According to r2SCAN+D3(BJ), monoclinic Mo3S4Se2Te2Ti in Cm, #8 has a formation energy per atom of -0.84 eV/atom. At the DD-r2SCANH level, Cu substituting for Zn (6-fold site) in Zn2TiO4 in P4322 (1 in 8) shows a calculated widest DOS gap near the Fermi level EF of 4.390 eV, a calculated HOMO-LUMO gap of 4.390 eV, a total magnetic moment per cell of 1 Bohr magnetons and a maximum site-projected spin moment of 0.779 Bohr magnetons. Experimentally, undoped Zn2TiO4 (cubic inverse spinel, Fd-3m) has an optical gap of 3.44 eV (direct Tauc plot, phase assigned within multiphase powder, diffuse reflectance Tauc plot). According to SevenNet-l3i5+D3(BJ) (machine-learned potential), a sheet of monoclinic BGaNP in C2/m, #12 (2 monolayers) has a cleavage energy of 0.83 J m⁻². At the PET-OMAD-S (machine-learned potential) level, Sb_Sn (site 2 of 2) in tetragonal Pd12Sn3Ta in P4/mmm, #123 (1 of 6 replaced) shows an energy of substitution of 0.61 eV. According to PBEsol, cubic GaIn3Sb4 in Pm-3m, #221 has a near-Fermi-level density of states (DOS, window half-width ≈ 0.4 eV) of 0.571 states/eV per atom. At the vdW-DF-cx level, v_W^0 (site 2 of 3) in monoclinic NbS3Se5W3 in Cm, #8 (supercell size: 24 atoms) (remark: doubtful: the cell, or its vacuum, may be too small for this result) shows a near-Fermi-level density of states (DOS, window half-width ≈ 0.4 eV) of 0.183 states/eV per atom. At the optB88-vdW level, trigonal H2SSeY2(11-20) in P-3m1, #164 (film 7.5 angstroms in thickness) shows an E_vac − E_CBM of 3.42 eV. According to vdW-DF3-opt1, orthorhombic C3Si2Ta(110) in Cmc2_1, #36 (film 14.7 angstroms in thickness) (remark: doubtful: it includes the strain energy of another functional's geometry) has a surface energy of 2.55 J m⁻². According to r2SCAN, monoclinic CGe5Si6 in Pm, #6 has an a of 6.561 Å, a lattice constant b of 3.789 Å and a lattice parameter c of 9.265 Å. At the SevenNet-0 (machine-learned potential) level, trigonal Se3Sn2Sr(10-10) in P-3m1, #164 (film 7.4 angstroms in thickness) shows a surface energy of 0.33 J m⁻². At the r2SCAN+rVV10+SOC level, tetragonal AuC2Cs in P4/mmm, #123 shows a calculated minimum vertical band gap of 1.577 eV. According to r2SCAN, a (010) film of RuSeSn (≈9-Å-thick layer, indices in the ordered crystal's lattice basis) has a calculated VBM–CBM gap of 0.00 eV. According to r2SCAN, orthorhombic BeCdSe2(100) in Pna2_1, #33 (film 16.8 angstroms in thickness) has an IP of 6.12 eV. According to r2SCAN, monoclinic Ge2O10Sb3 in C2/m, #12 has a formation energy per atom of -1.45 eV/atom. According to HSE06, orthorhombic Ge3NiPt2Ti3(100) in Imm2, #44 (film 8.2 angstroms in thickness) has a calculated VBM–CBM gap of 0.28 eV. At the SCAN+rVV10 level, trigonal MgPb2SSe2(11-20) in P3m1, #156 (film 6.1 angstroms in thickness) shows an IP of 4.92 eV. At the r2SCAN level, orthorhombic Pt4Ta3V in Fmm2, #42 shows a magnetic moment per atom of 0.11 μB per atom. At the HSE12 level, the (100) surface of BaMgY2O5 in Immm (3.8 Å film) shows a calculated minimum vertical band gap of 4.077 eV. According to r2SCAN, cubic Al6FeY2 in Fm-3m, #225 (remark: doubtful) has a C44 of 17.42 GPa, a highest zone-center phonon frequency of the computed cell of 357.4 cm^-1, a maximum site-projected spin moment of 2.133 Bohr magnetons, an orbital moment of the most magnetic element of 0.050 Bohr magnetons, a Hill-averaged Poisson ratio of 0.318 and a polycrystalline longitudinal elastic wave velocity vl of 5.797 km s⁻¹. According to r2SCAN, v_Fe^0 in monoclinic FeHf6Ni in C2/m, #12 (32-atom cell, chemical potentials of the pure elements) has a defect formation enthalpy ΔHf of 0.66 eV. According to EAM (force field), tetragonal Co4Pt3(100) in I4/mmm, #139 (film 4.0 angstroms in thickness) has a surface energy of 2.69 J m⁻². According to HSE06, v_Mo^0 in orthorhombic CoMoP in Pnma, #62 (supercell size: 24 atoms) has a near-Fermi-level density of states (DOS, window half-width ≈ 0.4 eV) of 0.419 states/eV per atom. At the HSE06 level, CaC6 in R-3m shows a near-Fermi-level density of states (DOS, window half-width ≈ 0.4 eV) of 0.166 states/eV per atom. At the r2SCAN level, rhombohedral AsSn2Te in R-3m, #166 shows a volume of 27.6 Å³/atom.